Computed values

amorphous InGaZnO4, In atom (bonded to 6 O; 3.63 Å from the defect) at an O vacancy holding one H (charge -1; as H on metal; the missing O was bonded to 1 In and 3 Ga; nearest metals Ga at 2.0 Å, Ga at 2.2 Å, Ga at 2.5 Å, In at 2.5 Å and In at 2.9 Å) by r2SCAN meta-GGA (remark: such values missed their lab check, which had only other elements; a learned potential made the glass; metals trap two of the electrons, and in HSE06 such forms are almost never as stable as charge +1) => C_Q (e²qQ/h) of ¹¹⁵In 228 MHz, electric field gradient asymmetry parameter 0.47
Si(100)-(2×1), with one Cl on each dimer atom, etch step H(g) → H (on its neighbour Si), with the surface's Si-Si parted (the first reaction of H• near the Si-Si back bond of (*Si)2(*SiCl)SiCl), 1.18 nm² cell by r²SCAN+rVV10 (remark: this method missed its lab check on barriers; a lower path may exist; another bond may react more easily; semilocal DFT tends to lower or remove radicals' barriers; the saddle may be that of another motion) => forward activation barrier starting from the adsorbed reactant 0.02 eV, saddle-point energy relative to the separated reactants -0.05 eV, reverse reaction barrier 0.96 eV, overall activation energy, taken as the largest climb from any state to a later one 0.02 eV
tetragonal (P42/nmc) Hf0.5Zr0.5O2 with Ge on 3.12% of the cation sites and Ti on 3.12% of the cation sites, stress-free, one quasi-random Hf15Zr15GeTiO64 cell by HSE06 hybrid DFT (remark: not checked against measurements; the tetragonal cell is distorted, and is tetragonal only on average) => shortest pseudocubic lattice parameter 5.059 Å, bpc (apc ≤ bpc ≤ cpc) 5.066 Å, longest pseudocubic lattice parameter 5.212 Å
α-quartz SiO₂, v_O–C_Si complex, charge -1, spin 1/2, about C1 symmetry, nucleus: O with 1 C at 1.38 Å and 1 Si at 1.64 Å, 1.38 Å from the atom with the most spin by HSE06 hybrid DFT => p-projected spin magnetization within the atom's PAW sphere 0.043 electrons
Ge at the symmetric [1-210] tilt grain boundary with (10-11) boundary plane in hcp Ru, one solute atom per 0.66 nm² by RPBE (remark: the same calculation in r2SCAN missed its lab check) => segregation energy at the most stable site, relative to a substitutional site in bulk Ru (negative = favorable segregation) -0.64 eV
beta-Si₃N₄ (space group No. 176), v_N–Mg_Si complex, charge +1, on the N site with 3 Si at 1.73 Å by r2SCAN meta-GGA (remark: such values missed their lab check) => N 1s binding energy shift relative to defect-free bulk in the initial-state approximation (single atom 2.2 Å from the defect centre) -1.00 eV, average change in nitrogen 1s binding energy from its perfect-crystal value for 2 atoms 2.3 Å from the defect center (initial-state approximation) -1.24 eV, N 1s binding energy shift relative to defect-free bulk in the initial-state approximation (single atom 2.8 Å from the defect centre) 1.58 eV, average change in nitrogen 1s binding energy from its perfect-crystal value for 2 atoms 2.9 Å from the defect center (initial-state approximation) 0.77 eV, average change in nitrogen 1s binding energy from its perfect-crystal value for 2 atoms 3.3 Å from the defect center (initial-state approximation) 1.23 eV, average change in nitrogen 1s binding energy from its perfect-crystal value for 2 atoms 3.5 Å from the defect center (initial-state approximation) 1.31 eV
the reaction SiHI* → SiI* + H* on Si-terminated Mo5Si3(110) by rev-vdW-DF2 (remark: this method missed its lab check) => reaction barrier measured from the adsorbed reactant 0.56 eV
intermediate in the gas-phase ligand metathesis MoO₂Br₂ + AlH(CH₃)₂ → MoH(O)₂Br + Al(CH₃)₂Br, singlet, with both the old and the new bonds by PW6B95-D3(BJ)//ωB97X-D3(BJ) (remark: not checked against measurements) => ΔH(298 K) relative to separated reactants -101.3 kJ/mol
the reaction MoF6* + B* → MoF5* + BF* on Mo(110) precovered with 23.2 B per nm², 1.12 nm² cell by optB88-vdW//rev-vdW-DF2 (remark: the same calculation in rev-vdW-DF2 missed its lab check on clean surfaces' barriers; a ligand has nearly left the adsorbed molecule; only an estimate, as no saddle converged; the top lies below the separated reactants or products) => Ea,rev (from separately adsorbed products) 1.81 eV
amorphous Al2O3 with 7.2 OH per nm², pivalic acid adsorbed, 1.11 nm² cell by transition-state theory on r²SCAN+rVV10 (remark: not checked against measurements; includes a surface proton's move; one patch of a glass that a learned potential made; the slab has a lower form) => activation energy of non-dissociative desorption at 250 °C (Arrhenius) 1.55 eV, log10 of the pre-exponential factor for molecular desorption in s⁻¹ at 250 °C 18.6, log10 of the molecular desorption rate constant in s⁻¹ at 150 °C 0.1, log10 of the molecular desorption rate constant in s⁻¹ at 250 °C 3.6, log10 of the molecular desorption rate constant in s⁻¹ at 350 °C 6.0, log10 of the molecular desorption rate constant in s⁻¹ at 450 °C 7.7
a free-standing (100) film of 2 cation layers cut from polar orthorhombic (Pca21) Hf0.5Zr0.5O2, polar axis c, Hf and Zr in alternate planes, with 2 H2O taken up on each face per 26 Å² cell by r²SCAN+rVV10 (remark: not checked against measurements) => average bond length d_avg in cation layer 1 counted from the face on the positive side of the polarization 2.133 Å, average bond length d_avg in cation layer 2 counted from the face on the positive side of the polarization 2.131 Å
a free-standing (111) film of 8 cation layers cut from polar orthorhombic (Pca21) HfO2, polar axis c, in-plane lattice relaxed, with areas as cut, bare by one-shot HSE06 on r²SCAN+rVV10 orbitals and geometries (remark: not checked against measurements; the k-mesh can miss a band edge) => bulk-referenced electron affinity (positive polarization face) -0.01 eV, bulk-based EA of the negatively polarized surface 3.82 eV